With rev-vdW-DF2, we obtain for the reaction AlHCl* → AlH* + Cl* on Rh(111) (remark: this method puts whole depositions too far uphill; a bond is so stretched that an adsorbate may be little more than its pieces) a ΔE of reaction with adsorbates at infinite separation of 0.61 eV. With HSE06 on r²SCAN+rVV10 geometries, we obtain for monoclinic (P21/c) Hf0.5Zr0.5O2 with Ge on 18.8% of the cation sites (stress-free, one quasi-random Hf13Zr13Ge6O64 cell) (remark: not checked against measurements; the polar phase is strongly distorted; the monoclinic phase is strongly distorted) a ΔE relative to the polar Pca2_1 phase of -54.4 meV per formula unit. With r²SCAN + SOC, we obtain for Ti₂Ni₂In [P4₂/mnm] (after r2SCAN structural relaxation) a Fermi velocity averaged over the Fermi surface of 2.99 ×10⁵ m/s. Calculations on an O atom (in CH3O3S; bonded to S; accepting 2 H bonds from O) of the adsorbed product of the step OH* + MeSO3H → O3SMe* + H2O on α-cristobalite SiO₂(101) slab with single (Q3) silanols at a coverage of 4.9 nm⁻² (at a coverage of 0.61/nm²) with PBEsol ΔSCF on r²SCAN+rVV10 geometries (remark: its lab check passed, but had no case like this; the product may have lower forms) yield an O 1s core-electron binding energy (CEBE) from the adsorbate-free substrate's vacuum level on a scale anchored to one measured line of 538.42 eV and an O 1s chemical shift referenced to the substrate's own O 1s line of 0.48 eV. With harmonic transition-state theory on optB88-vdW//rev-vdW-DF2, we obtain for the elementary step TiBr₄* + H* → TiBr₃* + HBr* on N/Ti-terminated TiN(100) (remark: the same calculation in rev-vdW-DF2 missed its lab check on barriers; freeing the products takes more than this barrier; only an estimate, as no saddle converged; a reactant or product has no intact minimum) a 200 °C forward rate constant per site at unit coverages, log10(k/s⁻¹) of -7.5, a 300 °C forward rate constant per site at unit coverages, log10(k/s⁻¹) of -3.7 and a 400 °C forward rate constant per site at unit coverages, log10(k/s⁻¹) of -1.1. With ωB97M-V//ωB97X-D3(BJ), we obtain for gaseous Ni(CO)3(NH3) (name: amminetricarbonylnickel) (remark: not checked against measurements; the double hybrid and the other functionals disagree) a vertical ionisation energy (VIE) of 7.33 eV and an IE_ad of 6.67 eV. Calculations on the gas-phase reaction YCl3(SMe2) → YCl3 + Me2S with ωB97M(2)//PBE0-D3(BJ) (remark: not checked against measurements) yield a ΔH_diss(298 K) of the bond of 123.5 kJ/mol. With rev-vdW-DF2, we obtain for the band of the O-H stretch of hydrogen-bonded OH2 bonded to Al (the 2nd highest in wavenumber of 6 such; one mode per cell) on AlN(0001) with 0.75 ML OH and 0.25 ML H₂O on the top-layer Al atoms (1.0 nm² per periodic cell) (remark: not checked against measurements; the slab has an unscreened polarization field) an out-of-plane IR intensity per cell of 4.8 km/mol. Calculations on IrF₆(ads) → IrF₅(ads) + F(ads) on the Ir(111) surface with harmonic transition-state theory on r²SCAN+rVV10//rev-vdW-DF2 (remark: the same calculation in rev-vdW-DF2 missed its lab check on barriers) yield a decadic logarithm of the forward rate coefficient in s⁻¹ at 200 °C of 10.8, a decadic logarithm of the forward rate coefficient in s⁻¹ at 300 °C of 11.1, a decadic logarithm of the forward rate coefficient in s⁻¹ at 400 °C of 11.3, a lg(k_rev/s⁻¹) at 300 °C, site-normalised, unit coverages of 3.4 and a log10 of the reactive uptake coefficient per gas-surface collision at T = 300 °C of 0.0. Calculations on the reaction SiH3* → SiH3(g) (desorption of a radical) at a surface Si atom on otherwise H-covered 4H-SiC(0001) (a neighbouring Si bears H, 0.98 nm² cell) with r²SCAN+rVV10 (remark: not checked against measurements) yield a calculated desorption energy of 3.06 eV. With r²SCAN with semicore states, we obtain for a Zn atom (bonded to 4 O at 1.94 to 2.06 Å) in amorphous In-Zn oxide (In:Zn = 1:3) (defect-free, quenched sample 2) (remark: such values missed their lab check; a learned potential made the glass) a ⁶⁷Zn quadrupole coupling constant (C_Q) of -17.8 MHz. With hybrid DFT (HSE06), we obtain for a Pᵢ center in cubic ZnS (at the lowest point of the migration energy curve) (remark: a rival form or path lies close; not checked against measurements) a lowest principal elastic dipole moment at charge -1 and EF = Ev (positive sign: defect expands the lattice) of 5.6 eV, a middle of the three eigenvalues of the elastic dipole P, charge state q = -1, Fermi level pinned at the VBM, P > 0 for expansion of 6.1 eV and a largest principal value of the elastic dipole tensor in charge state -1 with the Fermi level at the VBM (positive for lattice expansion) of 20.3 eV. With rev-vdW-DF2, we obtain for CHCOH adsorbed on the Ru(0001) surface an adsorption-induced change in zero-point energy of 0.06 eV, a net charge of the adsorbed species by Bader analysis of -0.58 e, a ΔΦ_ads at an area of 1.02 nm² per adsorbate of -0.26 eV and a highest harmonic vibrational frequency of the adsorbate of 3583 cm^-1. Calculations on a single Co adatom on one layer of pseudomorphic Nb on Mo(110) with RPBE (remark: the same calculation in r2SCAN+rVV10 missed its lab check on metal adatoms; functionals disagree on its spin; the added element's arrangement is assumed) yield an energy of adsorption from the free atom (negative for stable adsorption) of -3.957 eV. Calculations on a free-standing (111) film of 5 cation layers cut from polar orthorhombic (Pca21) ZrO2 (polar axis c, with 2 × (OH⁻ added on the positive face and H⁺ added on the negative face) per 46 Å² cell) with r²SCAN+rVV10 (remark: not checked against measurements) yield a cation layer 1 effective coordination number (layers numbered from the +P face) of 5.9, a cation layer 2 effective coordination number (layers numbered from the +P face) of 6.7, a cation layer 3 effective coordination number (layers numbered from the +P face) of 6.8, a cation layer 4 effective coordination number (layers numbered from the +P face) of 6.7 and a cation layer 5 effective coordination number (layers numbered from the +P face) of 5.9. Calculations on an O atom (neighbours Zn at 1.96 Å (which has 4 O), Zn at 1.99 Å (4 O), In at 2.05 Å (5 O); 3.53 Å from the defect) at an O vacancy (charge 0; the missing O was bonded to 2 In and 1 Ga; nearest metals Ga at 1.5 Å, In at 1.8 Å, Zn at 3.2 Å, In at 3.3 Å and Zn at 3.4 Å) in amorphous phase of In-Ga-Zn-O with 5:1:6 cation stoichiometry with HSE06 ΔSCF on r²SCAN geometries (remark: not checked against measurements; a learned potential made the glass; includes a lasting rearrangement of the glass) yield an O 1s BE shift vs. mean O BE of the defect-free film of -0.41 eV. With r²SCAN+rVV10, we obtain for a slab model of the tetragonal Hf₀.₅Zr₀.₅O₂ (112) surface (P42/nmc, free-standing, 16 cation layers) (bare slab with cations ordered in alternating Hf and Zr planes, Miller indices for a 3.6 × 3.6 × 5.2 Å cell) (remark: this method missed its lab check; it may have no barrier to the lower form; only metastable) a cation interlayer relaxation Δd_7,8 vs. bulk (counted from the surface inward, top and bottom averaged) of 0.1 % and a cation interlayer relaxation Δd_8,9 vs. bulk (counted from the surface inward, top and bottom averaged) of -0.1 %. Calculations on the reaction Ni(Cp)* + H* → Ni* + CpH* on Si-terminated NiSi2(111) with rev-vdW-DF2 (remark: the saddle is only one stage's, and another may be higher; DFT didn't follow the whole path) yield a Ni-C separation at the saddle point for the dissociating bond of 2.31 angstrom, a dTS(C-H), forming bond of 1.10 angstrom, a modulus of the imaginary harmonic frequency of the transition structure on a rigid slab of 112 cm^-1, a net charge on the adsorbate at the saddle point (Bader partitioning) of -1.10 e and a zero-point vibrational energy correction to the forward reaction barrier of 0.07 eV. With r²SCAN+rVV10, we obtain for the etch reaction SnF4(s) + NH3(g) → SnF4(NH3)(g) of SnF₄ bulk phase [I4/mmm] an overall reaction energy, normalised to the number of atoms removed of 0.76 eV. Calculations on a substitutional nitrogen impurity (N_O) in an amorphous oxide of In and Zn in the atomic ratio 1:2 (O site originally coordinated by two Zn at 1.95 and 2.03 Å and two In at 2.12 and 2.51 Å) with DD-PBE0 (remark: a learned potential made the glass; not checked against measurements, and a related check on crystals missed; a single hole may be bound too weakly; one site in one model; includes a lasting rearrangement of the glass) yield a trap depth Ec − Et (0/+) of 0.86 eV and a trap level Et − Ev (0/+) of 2.05 eV. With harmonic transition-state theory on optB88-vdW//rev-vdW-DF2, we obtain for the reaction CH3CO* → CH2CO* + H* on Ni(111) (remark: the same calculation in rev-vdW-DF2 missed its lab check on barriers) a decadic logarithm of the forward rate coefficient in s⁻¹ at 200 °C of 4.3, a decadic logarithm of the forward rate coefficient in s⁻¹ at 300 °C of 5.8, a decadic logarithm of the forward rate coefficient in s⁻¹ at 400 °C of 6.8 and a lg(k_rev/s⁻¹) at 300 °C, site-normalised, unit coverages of 8.0. Calculations on gaseous PH2(tBu) (name: (tert-butyl)phosphine) with CCSD(T)//ωB97X-D3(BJ) (remark: not checked against measurements) yield an IE_ad of 8.63 eV. With HSE06-D3(BJ)//r²SCAN+rVV10, we obtain for the reaction [C11H19O2]* + Hf(NMe2)4 → NMe2* + [C11H19O2]Hf(NMe2)3 (Hf(NMe2)4 = tetrakis(dimethylamido)hafnium) at a full inhibitor layer of 2,2,6,6-tetramethyl-3,5-heptanedione (enol) (bound by Hthd + NH2* → C11H19O2* + NH3; 1.7 per nm²) on amorphous Si3N4 with 4.3 NH2 and 4.3 NH per nm² (1.16 nm² cell) (remark: not checked against measurements; from a constrained structure, not a true saddle; its edge-sharing tetrahedra may be unusually reactive; one patch of a glass that a learned potential made; the slab has a lower form) an ETS relative to the separated reactants of 6.58 eV and a transition-state energy relative to the adsorbed state of 7.27 eV. With DFT (r2SCAN), we obtain for wurtzite ZnO with Na on 16.7% of the cation sites and Ga on 16.7% of the cation sites (stress-free, one quasi-random Zn32Na8Ga8O48 cell, single domain) (remark: not checked against measurements) a C11 of 170 GPa, a C12 of 99 GPa, a C13 of 87 GPa, a C33 of 164 GPa and a C44 of 35 GPa.